bare TiN(100) versus amorphous SiO2 with 4.1 OH per nm², initial uptake of (2,4-dimethylpentadienyl)(ethylcyclopentadienyl)ruthenium after the inhibitor butanal (100 Pa; a full layer wherever it stays), precursor at 10 Pa by transition-state theory on rev-vdW-DF2//r2SCAN+rVV10 (no better than guessing on published processes) (remark: this method missed its lab check on sticking probabilities; first steps on ideal surfaces, not a film's selectivity; one patch of a glass that a learned potential made; the slab has a lower form; this approach missed its lab check on selectivity; uptake on SiO2 is rough; uptake on TiN(100) may be too low) -> log₁₀ of the uptake-rate ratio of TiN(100) to SiO2 at 250 °C -55.3, log₁₀ of the uptake-rate ratio of TiN(100) to SiO2 at 350 °C -47.5
S at the asymmetric 52.2° grain boundary (3 -4 0)/(2 -11 10) (Σ75) in fcc Ir, lowest arrangement found, 3.61 solute atoms per nm² by RPBE (remark: not checked against measurements; the solute changed the boundary's structure) -> per-solute average segregation energy vs. the ground-state site in bulk Ir, negative if bound -2.67 eV
a 2-atom Cu cluster on α-cristobalite SiO2(101) with 2.4 OSiMe3 and 2.4 OH per nm², lowest form found, unreacted with the surface by PBEsol (remark: the same calculation in r2SCAN+rVV10 missed its lab check; may include a change of the surface itself; an atom lies within the surface) -> energy per atom above the bulk-metal reference 2.10 eV, Eb/n relative to isolated gas-phase atoms (positive = bound) 1.98 eV
substrate-free ultrathin film of anatase-type TiO2 (parent space group I41/amd, (100) orientation, 7 cation layers), zero adsorbate coverage by r2SCAN+rVV10 (remark: not checked against measurements; the k-mesh can miss a band edge) -> electron affinity E_vac − EC (bulk EC, avg. of both faces) 4.83 eV
CuAu-ordered GaAlAs2 in P-4m2, Ba on Ga's site, an ordered alloy by G0W0 from r2SCAN + r2SCAN relaxation energies (remark: not converged with the cell's size; not checked against measurements) -> (−1/0) charge transition level above the VBM 0.79 eV
Ru(acac)3 adsorbed on Al-precovered Ru(0001) (13.2 Al/nm²), 1.59 nm² cell, acac: acetylacetonate by r2SCAN+rVV10//rev-vdW-DF2 (remark: the same calculation in rev-vdW-DF2 missed its lab check on clean surfaces; the search may have missed a lower arrangement of the layer) -> adsorption energy ΔE_ads (exothermic negative) -0.69 eV
monoclinic HfO2 in P21/c, P on O's site, charge +1, at a 3-fold site of O, C1 symmetry, atom: the defect's P, with 1 O and 3 Hf as neighbours by HSE06 at r2SCAN's lattice -> largest wavenumber from the one-atom partial Hessian (rest of the lattice frozen) 491 cm⁻¹
β-Si3N4(0001) (NH2: 6.0 nm⁻², NH: 6.0 nm⁻²), etch step (*N)2(*NH)SiF + HF(g) → (*N)2SiF2···*NH2 (HF adding across the Si-N back bond (to *NH); biaxially strained by -2%), in-plane cell area of 1.44 nm² by HSE06-D3(BJ)//r2SCAN+rVV10 with a CCSD(T) cluster correction (remark: not checked against measurements) -> E_ads of the reactant (negative if bound) -0.43 eV, reaction energy from separated reactants to product 0.32 eV
low-density amorphous InGaZnO4 (4.75 g/cm³), O atom (bonded to 3 In and 1 Ga; to 2 In, 1 Ga and 1 Zn without the defect; 3.57 Å from the defect) at an O vacancy (charge 0; the missing O was bonded to 2 In and 1 Zn; nearest metals In at 1.8 Å, Zn at 2.2 Å, In at 2.5 Å, Ga at 3.3 Å and In at 3.6 Å) by r2SCAN (remark: such values missed their lab check; a learned potential made the glass; includes a lasting rearrangement of the glass) -> ¹⁷O QCC (C_Q) 2.47 MHz, quadrupolar asymmetry 0.33
wurtzite aluminum nitride in P6_3mc, hexagonal, iridium on the aluminum site, minimum-energy configuration at every charge state by DD-r2SCAN (remark: not checked against measurements) -> lowest principal value of the force dipole tensor at defect charge q = +2, Fermi level at the top of the valence band (positive when it dilates the crystal) 1.6 eV, intermediate principal value of the elastic dipole tensor (positive = expansive) for charge state +2, Fermi level at the VBM 1.6 eV, P_max(q = +2, EF = E_VBM), largest eigenvalue of the elastic dipole tensor (positive = expansion) 13.1 eV
SiF3I adsorbed on Ni/Si-terminated NiSi(010) (axes b < a < c) by optB88-vdW//rev-vdW-DF2 (remark: the same calculation in rev-vdW-DF2 missed its lab check) -> adsorption energy ΔE_ads (exothermic negative) -0.47 eV, ΔEf [HF(g)/SiH4(g)/HI(g)/H2(g) reference] -5.07 eV
bare TiN(100), reaction [C2H3O2]* + WCl5 → Cl* + [C2H3O2]WCl4* at a full inhibitor layer of acetic acid (bound by AcOH → C2H3O2* + ½ H2; 5.6 per nm²), 1.78 nm² cell by r2SCAN+rVV10 (remark: not checked against measurements; an unconfirmed saddle) -> ΔETS (vs. separated reactants) -0.70 eV
RuO3(ads) → RuO2(ads) + O(ads) on Al-terminated RuAl(100) by harmonic transition-state theory on optB88-vdW//rev-vdW-DF2 (remark: the same calculation in rev-vdW-DF2 missed its lab check on barriers) -> log10(k1/s⁻¹), forward step, T = 200 °C 10.0, log10(k1/s⁻¹), forward step, T = 300 °C 10.6, log10(k1/s⁻¹), forward step, T = 400 °C 11.0, log10 of the reverse rate constant in s⁻¹ at 300 °C, per site at unit coverages 1.4, reactive sticking coefficient at 300 °C (log10) 0.0
reaction TiCpCl* → Ti(Cp)* + Cl* on Si-terminated C54-TiSi2(111) by RPBE//rev-vdW-DF2 (remark: this method puts whole depositions too far uphill) -> reaction energy at infinite separation of the adsorbed species -0.32 eV
surface-bound SiF on the (111) facet of rhodium, A = 1.01 nm² by rev-vdW-DF2 (remark: at best metastable in rev-vdW-DF2; lies above a mixture of thinner and denser layers in rev-vdW-DF2) -> work function at an adsorbate density of 13.9 nm⁻² 6.26 eV, Δq_Bader per adsorbate (mean, negative for electron gain) at 13.9 nm⁻² 0.70 e
B + Te system (two neutral atoms in free space), lowest-energy state found, zero impact parameter, as a function of c.m. collision energy by scalar-relativistic r2SCAN (remark: not checked against measurements) -> r_min(E = 1000 eV) 0.4066 Å, r_min(E = 3000 eV) 0.2561 Å
carbon in Fd-3m, cubic, substitutional barium impurity, zero net charge by PBEsol (remark: from a small supercell, whose images affect the defect strongly) -> minimum principal value of the onsite force-constant tensor Φii of the barium atom 29.1 eV/Å², intermediate principal on-site spring constant k_mid of barium 29.1 eV/Å², on-site IFC of Ba (stiffest axis) 67.2 eV/Å²
non-crystalline In–Ga–Zn oxide with [In]:[Ga]:[Zn] = 5:1:6, 18 O atoms (those within 4 Å of the defect) at an O vacancy holding one H (charge -1; as H on metal; the missing O was bonded to 2 In and 2 Zn; nearest metals Zn at 1.8 Å, In at 2.0 Å, Zn at 2.3 Å, In at 2.7 Å and In at 3.7 Å) by r2SCAN (remark: not checked against measurements; a learned potential made the glass; it may ionize in a larger cell; metals trap two of the electrons, and in HSE06 such forms are almost never as stable as charge +1; without the cell's charged background, about 0.2 eV higher per unit of positive charge) -> average initial-state O 1s BE shift vs. the same atoms in the defect-free cell -0.14 eV
a rearranged form of amorphous Al2O3 with OH, after adsorbing 5.4 HF per nm², 1.11 nm² cell by r2SCAN+rVV10 (remark: a rebuilt layer, which a real surface needn't reach; one patch of a glass that a learned potential made) -> shift of the vacuum level from the unmodified surface, relative to the potential deep in the slab 0.48 eV
non-crystalline In–Ga–Zn oxide with [In]:[Ga]:[Zn] = 4:2:3, O atom (bonded to 1 In, 1 Ga and 1 Zn at 1.79 to 2.05 Å), undefected host, quenched structure no. 2 by LAK on r2SCAN geometries (remark: such values missed their lab check; a learned potential made the glass; the sign means little, as η is near 1) -> ¹⁷O QCC (C_Q) -3.34 MHz
the Si adatom on Si-terminated C49 ZrSi2(021), ideal cut by RPBE + transition-state theory with r2SCAN vibrations (remark: the same calculation in r2SCAN missed its lab check on pure metals' adatoms; another, rearranged cut of this plane is lower; this ideal face wouldn't be stable in equilibrium) -> log10 of the single-defect diffusivity in the [100] direction in cm² s⁻¹ at 300 °C -4.0
the gas-phase dissociative ionization e⁻ + AlMeEt → AlEt⁺ + CH3 + 2 e⁻ by r2SCAN-D4//ωB97X-D3(BJ) (remark: not checked against measurements) -> 0 K thermochemical limit for the reaction 9.30 eV
Si3H8* → SiH3SiHSiH3* + H* on O-precovered, Si-terminated tetragonal MoSi2(112) (12.1 O/nm²), A = 1.24 nm² by harmonic transition-state theory on optB88-vdW//rev-vdW-DF2 (remark: the same calculation in rev-vdW-DF2 missed its lab check on clean surfaces' barriers; the surface itself rearranges; the layer has a lower arrangement that the search missed; may include a further rebuilding of the surface) -> log10(k1/s⁻¹), forward step, T = 200 °C -1.0, log10(k1/s⁻¹), forward step, T = 300 °C 1.4, log10(k1/s⁻¹), forward step, T = 400 °C 3.1, log10 of the reverse rate constant in s⁻¹ at 300 °C, per site at unit coverages 0.9
C6H6* → cyclo[CCHCHCHCHCH]* + H* on the Co(0001) surface by harmonic transition-state theory on RPBE//rev-vdW-DF2 (remark: the reactant is unbound in this method, so this means little) -> log10(k1/s⁻¹), forward step, T = 200 °C 2.9, log10(k1/s⁻¹), forward step, T = 300 °C 4.7, log10(k1/s⁻¹), forward step, T = 400 °C 6.0
bare Mo(110), N atom (bonded to 4 Mo of the surface) of reacted NF3 (split into N (on Mo) and 3 × F (on Mo)), coverage 0.89 per nm² by r2SCAN on r2SCAN+rVV10 geometries (remark: other products may be lower) -> Bader charge on N in the ground state -1.24 e, QTAIM charge of N in the presence of the core hole, including the hole's charge -1.16 e, gain in QTAIM electron population of the adsorbate due to the core hole (exaggerates the charge transfer) 0.93
the aqueous equilibrium [FeF3(H2O)2]⁻ + F⁻ ⇌ [FeF4]²⁻ + 2 H2O by ωB97M-V/C-PCM//B3LYP-D4 with no outer waters (remark: the same calculation in ωB97M-V/SMD missed its lab check) -> log K for binding at 25 °C 8.4
Si dangling bond (two Si and one O back bonds) near the interface of HfO2 on Si(001) with a SiO2 interlayer, 0.6 Å into the Si from interface 1, the upper (001) face of Si against SiO2, total charge 0, reaction: Si• + H2S → Si-SH + H by r2SCAN (remark: one path at one site in one model; the released atom ends up bonded, not free; not checked against measurements) -> energy change of the reaction (products minus reactants) -1.05 eV
Cu in Fm-3m, (557) surface, unreconstructed, vicinal to (111) by r2SCAN+rVV10 on rescaled PBEsol geometries (remark: not checked against measurements) -> work function Φ 4.76 eV; vs measured: Cu (Fm-3m): work function 4.7 eV (approximate value, photoelectric)
Ge wet-etch step modeled by Ge-Ge cleavage of the Ge(OH)3-GeH3 cluster with HF in water, associative attack at 1 molar etchant, with 3 more water molecules included explicitly by ωB97M-V/SMD//B3LYP-D4 (remark: this method missed its lab check) -> ΔG of the reactant complex vs. separated reactants (25 °C) 21.9 kJ mol⁻¹, Gibbs free energy of the first intermediate (adduct) relative to the separated reactants at 25 °C 50.5 kJ mol⁻¹, ΔG(IM2) relative to isolated reactants (bond cleaved, new group on central atom, T = 25 °C) 155.8 kJ mol⁻¹, ΔGPC relative to isolated reactants (T = 25 °C) 19.3 kJ mol⁻¹
Mo adatom on Nb(100) by PBEsol (remark: the same calculation in r2SCAN+rVV10 missed its lab check on barriers) -> lowest-barrier direction's hop activation energy 1.237 eV
La on the Hf sublattice at the 180° domain boundary on (100) in polar orthorhombic Hf0.5Zr0.5O2 (Pca2_1, No. 29), same tetragonal pattern in both domains, no polar-layer offset, cation species alternating by plane along [001], defect charge -1, site (0, 0, 0) of the nonpolar parent cell, wall area per defect 51 Å², wall moving by the shift-inside path (O stays within its cation tetrahedron) by PBEsol on r2SCAN+rVV10 geometries (remark: not checked against measurements; depends on the cell's width) -> DW migration barrier, defect-free, same wall area 0.294 eV
amorphous SiO2 on rutile SnO2(101), Sn atom (bonded to 6 O at 2.04 to 2.09 Å; 6.5 Å into the rutile SnO2 from the interface) in a stack by HSE06 ΔSCF (remark: atoms' shifts narrowly missed their lab check; one small model of the interface) -> core-level Sn 3d binding-energy shift (relative to the mean line inside the rutile SnO2) -0.09 eV